Compound & Case & Method & Remark & Result \\
\hline
gas-phase reaction TaEtF4 → TaHF4 + C2H4 & - & ωB97M-V//PBE0-D3(BJ) in PySCF & not checked against measurements & enthalpy of activation, ΔH‡, at T = 298 K for one step 141.0 kJ mol⁻¹ \\
gas-phase reaction ZrCl3(NEtMe) → ZrCl3(NHMe) + C2H4 & - & ωB97M(2)//PBE0-D3(BJ) & not checked against measurements & enthalpy of activation, ΔH‡, at T = 298 K for one step 310.3 kJ mol⁻¹ \\
gas-phase reaction MoO2I2 + SiH4 → MoO2HI + SiH3I & - & CCSD(T)//PBE0-D3(BJ) & not checked against measurements & enthalpy of activation at 298 K (one step, relative to separated reactants) 113.5 kJ mol⁻¹ \\
gas-phase abstraction Ru(C2H5)Cp(CO)2 + OH → Ru(C2H4)Cp(CO)2 + H2O & - & ωB97M-V//ωB97X-D3(BJ) & this method missed its lab check on activation energies & activation enthalpy at 298 K relative to the separated reactants on the doublet surface -6.3 kJ mol⁻¹ \\
gas-phase oxidative-addition pathway from RhCl(CO) + SiH$_{4}$ to RhH(SiH$_{3}$)Cl(CO) & - & CCSD(T)//ωB97X-D3(BJ) & the same calculation in ωB97M-V missed its lab check on activation energies; its basis overbinds saddles with such heavy atoms, so the barrier is probably too low & H(TS) − H(separated reactants) at 298 K on the triplet (S = 1) surface 52.7 kJ mol⁻¹ \\
gas-phase oxygen atom transfer (OAT) reaction of Ni(CO)$_{3}$ with N$_{2}$O forming NiO(CO)$_{3}$ and N$_{2}$ & - & CCSD(T)//ωB97X-D3(BJ) & the same calculation in ωB97M-V missed its lab check on activation energies; a far lower saddle may exist; its basis overbinds saddles with such heavy atoms, so the barrier is probably too low & H(TS) − H(separated reactants) at 298 K on the triplet (S = 1) surface 230.4 kJ mol⁻¹ \\
gas-phase ligand-exchange reaction SiH$_{2}$Cl$_{2}$ + BH$_{3}$ → SiH$_{3}$Cl + BH$_{2}$Cl & - & ωB97M-V//ωB97X-D3(BJ) & not checked against measurements & ΔH‡(298 K) relative to separated reactants on the singlet surface 41.7 kJ mol⁻¹ \\
gas-phase reaction La(NEt2)3 + NH3 → La(NH2)(NEt2)2 + HNEt2 & - & PBE0-D3(BJ) & not checked against measurements; the saddle lies below the separated products; the reactants first form a complex; the barrier from the reactants' complex may be much higher & enthalpy of activation at 298 K (one step, relative to separated reactants) -47.7 kJ mol⁻¹; entropy change from separated reactants to the transition state of one step (298 K, 1 bar) -153 J/(mol K) \\
gas-phase silylation reaction SiH$_{3}$N(CH$_{3}$)$_{2}$ + SiH$_{4}$ → Si$_{2}$H$_{6}$ + HN(CH$_{3}$)$_{2}$ & - & PW6B95-D3(BJ)//ωB97X-D3(BJ) & not checked against measurements & ΔH‡(298 K) relative to separated reactants on the singlet surface 170.2 kJ mol⁻¹ \\
the gas-phase reaction Sn(NEt2)2 → SnH(NEt2) + EtN=CHMe & - & r2SCAN-D4//PBE0-D3(BJ) & not checked against measurements & enthalpy of activation, ΔH‡, at T = 298 K for one step 106.0 kJ mol⁻¹ \\
gas-phase reaction cyclo[CH(SiH3)CHCHCHCH] → cyclo[C(SiH2)CHCHCHCH] + H2 & - & r2SCAN+rVV10//PBE0-D3(BJ) & the same calculation in ωB97M-V missed its lab check on main-group barriers & ΔH‡ at 298 K for one step 282.7 kJ mol⁻¹ \\
ligand-exchange pathway from Pt(CH₃)₂(CO)₂ + AlCl₃ to Pt(CH₃)Cl(CO)₂ + Al(CH₃)Cl₂ in the gas phase & - & ωB97M-V//ωB97X-D3(BJ) & not checked against measurements; the saddle lies below the separated products & ΔH‡(298 K) relative to separated reactants on the singlet surface 0.7 kJ mol⁻¹ \\
the gas-phase reaction Al(CH3)3 + Si(OH)(CH3)(OSiH3)2 → Al(OSi(CH3)(OSiH3)2)(CH3)2 + CH4 & second reactant: a molecular model of a silanol beside a methyl; surface modeled: a low-k organosilicate & PBE0-D3(BJ)//ωB97X-D3(BJ) & not checked against measurements & ΔH‡(298 K) relative to separated reactants on the singlet surface -41.0 kJ mol⁻¹ \\
gas-phase ligand-exchange reaction TaCl$_{5}$ + SiH(CH$_{3}$)$_{3}$ → TaHCl$_{4}$ + SiCl(CH$_{3}$)$_{3}$ & - & r2SCAN-D4//ωB97X-D3(BJ) & not checked against measurements & ΔH‡(298 K) relative to separated reactants on the singlet surface 49.2 kJ mol⁻¹ \\
the gas-phase silylation CuCl + Si2Cl6 → Cu(SiCl3) + SiCl4 & - & r2SCAN-D4//ωB97X-D3(BJ) & not checked against measurements; the saddle lies below the separated products & ΔH‡(298 K) relative to separated reactants on the singlet surface -61.1 kJ mol⁻¹ \\
the gas-phase reaction W(NMe2)5 → WH(NMe2)4 + MeN=CH2 & - & PBE0-D3(BJ) & not checked against measurements & enthalpy of activation, ΔH‡, at T = 298 K for one step 135.8 kJ mol⁻¹; ΔS‡ (298 K, 1 bar), one step 3 J/(mol K) \\
the gas-phase reaction Al(iPr-amd)I2 → Al(CH3)I2 + CH3CH(CH3)NCNCH(CH3)CH3 & iPr-amd: N,N'-diisopropylacetamidinate & ωB97M-V//PBE0-D3(BJ) & this method missed its lab check on main-group barriers; the saddle lies below the separated products; a bond opens before this saddle, over an unknown barrier & ΔH‡ at 298 K for one step 258.5 kJ mol⁻¹ \\
the gas-phase reaction Sb(NHtBu)3 → Sb(NH2)(NHtBu)2 + Me2C=CH2 & - & ωB97M(2)//PBE0-D3(BJ) & not checked against measurements & enthalpy of activation, ΔH‡, at T = 298 K for one step 275.0 kJ mol⁻¹ \\
the gas-phase silylation AlCl3 + SiH4 → Al(SiH3)Cl2 + HCl & - & PBE0-D3(BJ)//ωB97X-D3(BJ) & not checked against measurements & ΔH‡(298 K) relative to separated reactants on the singlet surface 130.9 kJ mol⁻¹ \\
gas-phase reaction HfCl3(NHMe) → HfHCl3 + HN=CH2 & - & r2SCAN-D4//PBE0-D3(BJ) & not checked against measurements; the saddle lies below the separated products & enthalpy of activation, ΔH‡, at T = 298 K for one step 188.7 kJ mol⁻¹ \\
reaction of RuOF$_{4}$ with HCl to form RuOClF$_{3}$ and HF in the gas phase & - & PW6B95-D3(BJ)//ωB97X-D3(BJ) & the same calculation in ωB97M-V missed its lab check on activation energies; part of the path wasn't followed, so the barrier may be higher & ΔH‡(298 K) relative to separated reactants on the singlet surface 37.7 kJ mol⁻¹ \\
gas-phase reaction CH2NH → HCN + H2 & - & CCSD(T)//PBE0-D3(BJ) & the same calculation in ωB97M-V missed its lab check on main-group barriers & ΔH‡ at 298 K for one step 405.1 kJ mol⁻¹ \\
gas-phase ligand exchange MoO2(acac)2 + Si2H6 → MoH(O)2(acac) + CH3C(O)CHC(CH3)OSiH2SiH3 & acac: acetylacetonate & r2SCAN-D4//ωB97X-D3(BJ) & not checked against measurements; part of the path wasn't followed, so the barrier may be higher & ΔH‡(298 K) relative to separated reactants on the singlet surface 132.2 kJ mol⁻¹ \\
the gas-phase reaction Sb(OEt)3 + H2O → Sb(OH)(OEt)2 + EtOH & - & CCSD(T)//PBE0-D3(BJ) & not checked against measurements; the barrier from the reactants' complex may be much higher & enthalpy of activation at 298 K (one step, relative to separated reactants) 43.7 kJ mol⁻¹ \\